Computed values

A Tc dopant on a Ga site in β-Ga2O3 (charge +3, spin 1/2, on the Ga site with 4 O at a mean 1.84 Å, about Cs symmetry, nucleus: Tc with 4 O at 1.73 to 1.76 Å, part of the defect and with the most spin) was studied in DD-PBE0 on HSE06 geometries (remark: transition-metal guests' couplings missed their lab check; the orbital term is left out, and may be large), where its ⁹⁹Tc dipolar hyperfine constant b (A∥ = a + 2b) equals 113 MHz.